First-principles data

Co(0001) (clean surface), surface Co atom (bonded to H and 9 Co; level with the adsorbate-free surface's top heavy atom; one of 4 alike) beside the adsorbed product of the step SiH3* → SiH2* + H* (earlier: SiH4 dissociates at its bond to H), adsorption density 1.19 nm⁻² by RPBE ΔSCF on r2SCAN+rVV10 geometries (remark: its lab check passed, but had no case like this; its calibration, in a metal, may not carry over; the product may have lower forms; about the mean of a spin-split line) => core-level Co 2p3/2 binding energy (from the Fermi level, calibrated to one measured line) 778.16 eV
hydroxyl-terminated α-Al₂O₃(0001) at a bridging OH coverage of 15.3 nm⁻², Co atom (in C2CoO2; bonded to 2 C, and to 2 O of the surface) of the adsorbed product of the step O-H* + CoCp(CO)2 → O-Co(CO)2* + CpH, adsorption density 0.73 nm⁻² by PBEsol ΔSCF on r2SCAN+rVV10 geometries (remark: its lab check passed, but had no case like this; its calibration, in a metal, may not carry over; the product may have lower forms; less sure, as electrons probably drifted into a level that the hole pulls down; less sure for a transition metal in a compound) => core-level Co 2p3/2 binding energy (from the vacuum level of the adsorbate-free surface, calibrated to one measured line) 784.73 eV
W(110) (clean surface), Co atom (in C5H5Co; bonded to 5 C, and to 4 W of the surface) of the adsorbed product of the step CoCp2 → Co(C5H5)* + C5H5*, adsorption density 0.88 nm⁻² by PBEsol ΔSCF on r2SCAN+rVV10 geometries (remark: its lab check passed, but had no case like this; its calibration, in a metal, may not carry over; the product may have lower forms; less sure for a transition metal in a compound) => core-level Co 2p3/2 binding energy (from the Fermi level, calibrated to one measured line) 778.73 eV
Ti(0001) (clean surface), Co atom (in C6H5CoO; bonded to 6 C, and to 3 Ti of the surface) of the adsorbed product of the step CoCp(CO)2 → Co(C5H5)(CO)* + CO*, adsorption density 0.84 nm⁻² by PBEsol ΔSCF on r2SCAN+rVV10 geometries (remark: its lab check passed, but had no case like this; its calibration, in a metal, may not carry over; the product may have lower forms; less sure for a transition metal in a compound) => core-level Co 2p3/2 binding energy (from the Fermi level, calibrated to one measured line) 778.70 eV